Calculated properties

## Cu1 Pd2 Y2 (Immm, No. 71)
r2SCAN results
principal component of the electric field gradient at the yttrium site: 3.92 ×10²¹ V/m²
EFG asymmetry (Y): 0.96
principal component of the electric field gradient at the palladium site: 14.1 ×10²¹ V/m²
EFG asymmetry (Pd): 0.41
absolute value of the nuclear quadrupole coupling constant of palladium: 226 MHz
highest Pd NQR frequency: 65.7 MHz

## B1 Co1 O3 (R-3c, No. 167)
r²SCAN+U results
principal component of the electric field gradient at the cobalt site: 0.47 ×10²¹ V/m²
EFG asymmetry (Co): 0.00
absolute value of the nuclear quadrupole coupling constant of cobalt: 4.82 MHz
highest Co NQR frequency: 1.03 MHz
principal component of the electric field gradient at the boron site: 2.81 ×10²¹ V/m²
EFG asymmetry (B): 0.00

## Ga1 Pt1 Sc1 (Pnma, No. 62)
r2SCAN results
principal component of the electric field gradient at the scandium site: 0.92 ×10²¹ V/m²
EFG asymmetry (Sc): 0.81
absolute value of the nuclear quadrupole coupling constant of scandium: 4.89 MHz
highest Sc NQR frequency: 0.974 MHz
principal component of the electric field gradient at the gallium site: 10.5 ×10²¹ V/m²
EFG asymmetry (Ga): 0.09

## C3 Ge3 Ta4 Ti2 (C2/c, No. 15)
r2SCAN results
principal component of the electric field gradient at the titanium site: -0.32 ×10²¹ V/m²
EFG asymmetry (Ti): 0.58
absolute value of the nuclear quadrupole coupling constant of titanium: 1.91 MHz
highest Ti NQR frequency: 0.394 MHz

## Ag1 Cr4 Cu3 O12 (Im-3, No. 204)
r²SCAN+U results
principal component of the electric field gradient at the chromium site: -1.80 ×10²¹ V/m²
EFG asymmetry (Cr): 0.68
absolute value of the nuclear quadrupole coupling constant of chromium: 6.54 MHz
highest Cr NQR frequency: 3.51 MHz
principal component of the electric field gradient at the oxygen site: -10.0 ×10²¹ V/m²
EFG asymmetry (O): 0.59

## Nd1 P2 S7 Tl1 (P21/c, No. 14)
r²SCAN+rVV10 results
principal component of the electric field gradient at the thallium site: 2.91 ×10²¹ V/m²
EFG asymmetry (Tl): 0.91

## Mg3 Ni2 Y4 (P2/m, No. 10)
r2SCAN results
principal component of the electric field gradient at the nickel site: 5.11 ×10²¹ V/m²
EFG asymmetry (Ni): 0.69
absolute value of the nuclear quadrupole coupling constant of nickel: 20.0 MHz
highest Ni NQR frequency: 10.8 MHz

## Cu1 Ga9 Sc2 (P4/mmm, No. 123)
r2SCAN results
principal component of the electric field gradient at the scandium site: 0.08 ×10²¹ V/m²
EFG asymmetry (Sc): 0.00
absolute value of the nuclear quadrupole coupling constant of scandium: 0.407 MHz
highest Sc NQR frequency: 0.087 MHz
principal component of the electric field gradient at the copper site: 0.44 ×10²¹ V/m²
EFG asymmetry (Cu): 0.00